DFT results

| compound | theory | remark | shortest interfacial Al–Ni bond, adsorbate Al to surface Ni [Å] | shortest bond from adsorbate Al to surface Al [Å] | shortest interfacial I–Ni bond, adsorbate I to surface Ni [Å] | shortest interfacial I–Al bond, adsorbate I to surface Al [Å] | Al-Cl bond length of the adsorbed species [Å] | longest aluminum-iodine bond length in the adsorbate [Å] |
|---|---|---|---|---|---|---|---|---|
| AlClI3 on the Al/Ni-terminated (110) surface of NiAl | rev-vdW-DF2 | an adsorbate has partly split | 2.47 | 2.91 | 2.62 | 2.92 | 2.15 | 3.14 |